Simulation summary

crystal; symmetry; case; method; remark; result
ZnRuBaP; -; thin (100)-oriented layer, ca. 8 Å thick, in the ordered crystal's own setting, outermost Ru sites occupied by Os; hybrid DFT (HSE06); -; average DOS within approximately ±0.2 eV of the Fermi level 0.338 states/eV per atom
ordered LaAs0.5Sb0.5 (11-20); P6_3/mmc, #194; thickness t = 4.4 Å; hybrid DFT (HSE06); -; ionization potential (IP) 4.02 eV
Bi2Si3O9; P6_3/m, #176; Na substitutional on Bi, substituted fraction x = 1/4; DFT (r2SCAN); -; "lattice parameter a 6.701 angstrom; c 9.860 angstrom; average distance from the dopant site to its 3 nearest neighbors 2.548 angstrom; per-atom volume change ΔV/V_0 -0.593 %"
Rh2TaMg; I4/mmm, #139; neutral missing Rh atom, vs. pure elements, 32 atoms/cell; BEEF-vdW; doubtful: it includes the strain energy of another functional's geometry; formation energy E_f 2.57 eV
ZnCo2O4; I41/amd; Ni substituting for Co, 1 in 8; PBEsol+SOC; -; "total spin magnetic moment of the cell 0.999 μ_B; maximum site-projected spin moment 0.807 μ_B; maximum magnitude of the site-projected orbital moment 0.066 μ_B"
WTaSSe3; P-6m2, #187; neutral missing Se atom (site 2 of 3), cell size N_atoms = 36; hybrid DFT (HSE06); -; average DOS within approximately ±0.4 eV of the Fermi level 0.244 states/eV per atom
Au3LiNa2C6; R32, #155; -; DFT-PBEsol; -; bulk modulus B 39 GPa
K2CdTiO4; I-4; V substituting for Ti, 1 in 4; DFT (r2SCAN); -; "total spin magnetic moment of the cell 1 μ_B; maximum site-projected spin moment 0.890 μ_B"
Co12Nb2TaTi; R3m, #160; -; DFT (r2SCAN); -; "lattice parameter a 5.072 angstrom; c 24.85 angstrom"
ZnCoRhTa (110); F-43m, #216; thickness t = 8.5 Å; DFT (r2SCAN); -; net spin moment 0.18 Bohr magnetons per atom
Al2AsN; Cm, #8; -; PET-OMAD-S (machine-learned potential); -; average volume per atom 15.5 A^3/atom
copper metasilicate; Pmma, #51; Mo substitutional on Si, substituted fraction x = 1/8; rVV10; not the ground state; substitution energy 3.04 eV
GeBi4Se7; P-3m1, #164; Pb substitutional on Bi (site 2 of 2), substituted fraction x = 1/12; vdW-DF2; doubtful: it includes the strain energy of another functional's geometry; substitution energy 0.19 eV
KTlS; P21/m; (100) surface, 16.7 Å film; DFT (LDA); -; computed lowest direct bandgap 1.609 eV
SrAu4ZnIn; I-4m2; (100) surface, 7.1 Å film; HISS; doubtful; average DOS within approximately ±0.2 eV of the Fermi level 0.288 states/eV per atom
y-yttrium disilicate; -; Ta substitutional on Y, substituted fraction x = 1/8; hybrid DFT (HSE06); -; "lattice parameter a 5.032 angstrom; b 8.023 angstrom; c 7.310 angstrom; average distance from the dopant site to its 7 nearest neighbors 2.264 angstrom; per-atom volume change ΔV/V_0 -1.431 %"